| formula | system | functional | remark | change in ionisation energy from the bare film (from the bulk band edge, mean of both faces) [eV] |
|---|---|---|---|---|
| isolated slab with 5 metal-atom layers built from bulk P21/c HfO$_{2}$ in the ($\bar{1}$11) orientation | HCl adsorbed on both faces, 3 per 44 Å² on each | one-shot HSE06 on r2SCAN+rVV10 orbitals and geometries | not checked against measurements; sensitive to the arrangement of H | 1.42 |